Task: estimate the r2SCAN+rVV10 result for the reaction O-H* + O-Co(iPr-amd)* → (O)2Co* + HiPr-amd (later ligand exchange; following O-H* + Co(iPr-amd)2 → O-Co(iPr-amd)* + HiPr-amd; the grafted Co is bonded to one O of the surface; iPr-amd = N,N'-diisopropylacetamidinato) on amorphous SiO2 with 4.1 OH groups per square nanometer (1.45 nm² surface cell) (remark: one patch of a glass that a learned potential made; the reference surface isn't in its lowest form).
Answer: zero-point contribution to the forward activation energy, from the start of the path -0.06 eV